Calculated properties

HSE06 predicts that Be7Mn2O11 (P21, monoclinic) has a HSE06 Young's modulus of 241 GPa, a G_HSE06 of 99 GPa, a bulk modulus K at the HSE06 level of 140 GPa and an E/ρ of 64.5 GPa cm³/g.